Computed values

At the r2SCAN+rVV10 level, the (1 0 0) surface plane of La<sub>3</sub>Au<sub>3</sub>Sb<sub>4</sub> (I-43d) (half a layer of La<sub>2</sub>Au<sub>2</sub> termination above 2 Sb, from the bulk band edges) shows an electron affinity of 3.55 eV.

At the r2SCAN+rVV10 with HSE06 band edges level, Te on Pb's site in rock-salt PbTe (Fm-3m) (remark: further charges may be stable) shows a zero phonon line (hole capture at charge 0) of 0.60 eV, a relaxation energy (hole capture at charge 0) of 0.44 eV, a mean phonon energy (hole capture at charge 0) of 6 meV, a lower bound on the Huang Rhys factor (hole capture at charge 0) of 76.1 and a classical barrier to nonradiative capture (hole capture at charge 0) of 0.02 eV.

At the r2SCAN meta-GGA level, Ca3Al2As4 (C2/c) shows a nearest neighbours (Al–As) of 2.44 Å and a nearest neighbours (Ca–As) of 2.90 Å.

According to r2SCAN meta-GGA, a neutral S vacancy in MgZn3S4 (Pm) (site 1b at 0.13 0.5 0.18, S-rich) has a unrelaxed formation energy of 4.66 eV and a change of net moment of 0.0 μB.

At the r2SCAN meta-GGA level, a self-localized hole in gallium orthoniobate (C2/m) shows a trapping energy of 0.57 eV, a level above valence band of 1.76 eV, a distortion energy of 1.19 eV and a hopping barrier of 0.12 eV.

At the r2SCAN meta-GGA level, the (1 0 0) surface plane of Mg<sub>2</sub>Pt (I4/mcm) (half a layer of Pt termination above Mg) shows a work function of 3.96 eV.

At the r2SCAN meta-GGA level, the (0 0 1) surface plane of LaZn<sub>4</sub> (Cmcm) (half a layer of Zn termination above LaZn<sub>2</sub>) shows a surface energy of 1.12 J/m2.

At the r2SCAN meta-GGA level, the (0 0 1) surface plane of U<sub>2</sub>O<sub>2</sub>Te (I4/mmm) (half a layer of Te termination above U) shows a moment within spheres of topmost atoms (U) of 2.25 μB.

At the r2SCAN+rVV10 with HSE06 band edges level, N on the Se site (N<sub>Se</sub>) in bismuth triselenide (C2/m) (lattice site 4i, frac. coords [0.17, 0, 0.14]) shows a transition level above valence band (+1/-1) of 0.50 eV and a transition level below conduction band (+1/-1) of 0.35 eV.

According to r2SCAN meta-GGA, the (0 1 -1) surface plane of CuAuF<sub>5</sub> (P-1) (F termination above F and CuAuF) has an empty surface states below conduction bottom of 0.29 eV and a tensile surface stress averaged over directions of 1.2 N/m.

According to r2SCAN meta-GGA, the (11-3) surface of La2NiIrO6 (P21/c) (ending in O over 3 O) has a surface energy of 1.32 J/m2.

At the r2SCAN+rVV10 with HSE06 band edges level, F on Se's site in CdAlAsSe (R3m) shows a transition level above valence band (+1/-1) of 1.18 eV and a transition level below conduction band (+1/-1) of 0.82 eV.

At the r2SCAN meta-GGA level, the (111) surface of DySe (Fm-3m) (ending in half a plane of Se over Dy) shows an outer atoms move out from slab middle (Se) of -0.05 Å.

At the r2SCAN meta-GGA level, Ta<sub>6</sub>C<sub>3</sub>N (R3) shows an energy of formation of -0.76 eV/atom.

According to r2SCAN+rVV10, the (0 0 1) surface plane of barium hexafluoroantimonate (P-1) (F termination above F and F) has an outer atoms move out from slab middle (F) of 0.00 Å.

At the r2SCAN with HSE06 band edges level, Se on the Sb site (Se<sub>Sb</sub>) in Hf<sub>2</sub>ZrPt<sub>4</sub>Sb<sub>4</sub> (I-42m) (4c site (0, 0.5, 0), most favorable growth conditions for this defect) (remark: further charges may be stable) shows a formation energy with Fermi level in mid gap of 1.79 eV.